DFT results

Within PET-OMAD-S (machine-learned potential), TiNbWAl (I4/mmm) is found to have a formation energy of -0.22 eV/atom.

Ta₃Au₂ (No. 139) was studied in optB86b-vdW, where its density of states within about 0.2 eV of the Fermi level equals 0.627 states/eV per atom.

SrMg2Ti2O7 (Imm2) (-3% uniaxial strain along [100], other dimensions held) was studied in PBEsol, where its lowest optical phonon at the zone centre (negative if imaginary) equals 101.5 cm⁻¹, its mean electronic relative permittivity equals 5.029 and its long-wavelength refractive index (mean over directions) equals 2.243.

Within HSE06, B₃AlP₃As (No. 38) (P = 4.5 GPa) is found to have a computed smallest direct gap of 0.636 eV.

NaIn₂SbTe₂ (No. 119) was studied in PBEsol (remark: without LO-TO splitting), where its highest zone-center phonon frequency equals 186 cm-1.

MgAg₂Cu (No. 139) was studied in HSE06, where its elastic constant C13 equals 74.76 GPa, its elastic constant C33 equals 90.81 GPa, its elastic constant C44 equals 51.38 GPa, its Poisson's ratio (Hill average) equals 0.346, its longitudinal speed of sound in a polycrystal equals 3.938 km/s and its transverse speed of sound in a polycrystal equals 1.909 km/s.

NbW₄Mo (No. 12) (-3% [010] uniaxial strain) was studied in MACE-MPA-0 (machine-learned potential), where its lowest optical phonon at the zone centre (negative if imaginary) equals 139.3 cm⁻¹.

Ca₂ZnNi₂ (No. 71) was studied in PBEsol, where its elastic Debye temperature equals 324.1 K.

Experimentally, AgCl (Fm-3m) has a smallest direct gap of 5.15 eV. Within GLLB-SC, rocksalt AgCl is found to have a computed smallest direct gap of 4.437 eV.

Ca2CdSe3 (Immm) was studied in r2SCAN, where its computed smallest direct gap equals 0.771 eV.

Within LDA, Nb₂PtPd (No. 139) is found to have a formation energy of -0.53 eV/atom.

Within HSE06, Sn₂PbSi (No. 187) (-1% [0001] uniaxial strain) is found to have a lowest optical phonon at the zone centre (negative if imaginary) of 21.69 cm⁻¹.

Within PBEsol, InGa2N3 (Imm2) (+2% biaxial strain in the (100) plane) is found to have a longest distance from In to its first shell of neighbours of 2.183 Å and a strain normal to the (100) plane of -1.167 %.

Mg2HgZn5Se8 (P3m1) (+1.5% uniaxial strain along [11-20]) was studied in r2SCAN, where its energy relative to the unstrained cell equals 1.071 meV/atom and its uniaxial stress, positive in tension equals 0.932 GPa.

Within r2SCAN, Bi2Pt (Fm-3m) (remark: doubtful) is found to have a mean Fermi velocity of 8.135 10⁵ m/s.

Within PET-OMat-S (machine-learned potential), SnGe3O8 (Immm) is found to have a mean lattice thermal conductivity at 300 K of 15.78 W/(m K) and a mean lattice thermal conductivity at 300 K with a single isotope of each element of 16.26 W/(m K).

TaVIr₂O₈ (No. 71) (-0.5% isotropic strain within the (001) plane) was studied in r2SCAN, where its longest distance from Ir to its first shell of neighbours equals 2.001 Å and its strain normal to the (001) plane equals 0.194 %.

Within MS0, Ca₆Te₂Se₃ (No. 12) is found to have a volume of 31.0 Å³/atom.

YScGa₂N₄ (No. 12) was studied in N12-SX, where its computed smallest direct gap equals 2.832 eV.

Y₂Mn₂FeCoGe₄ (No. 21) was studied in LAK, where its density of states within about 0.4 eV of the Fermi level equals 0.455 states/eV per atom, its spin polarisation near the Fermi level equals -26.40 % and its largest spin moment on one atom equals 3.613 μB.

Within WC, ordered BaSe₀.₈Te₀.₂ (No. 87) (remark: doubtful: it includes the strain energy of another functional's geometry) is found to have a formation energy of -1.99 eV/atom.

Within HSE06, V₂Ir₃Al (No. 123) (remark: doubtful: it includes the strain energy of another functional's geometry) is found to have a formation energy of -0.77 eV/atom.

Within HSE06, SnSi₂ (No. 141) (-2.25% isotropic strain within the (001) plane) is found to have a computed band gap of 0.57 eV.

Ti₂Sn (No. 194) (P = 12 GPa) was studied in PBEsol (remark: without LO-TO splitting), where its highest zone-center phonon frequency equals 325 cm-1.